Computed values

r2SCAN+rVV10 gives ZnB4Sb3 (space group P1) a magnetization M of 0.0 μB per atom.
r²SCAN gives Mg2Ca3As2S2 (space group P-3m1) a magnetization M of 0.0 μB per atom.
r2SCAN+U predicts that MgCrF7 (space group Imma) (remark: the magnetic order is undecided) has a magnetization M of 0.1 μB per atom.
r²SCAN gives Ru3Mn2Zr (space group P-3m1) a magnetization M of 0.0 μB per atom.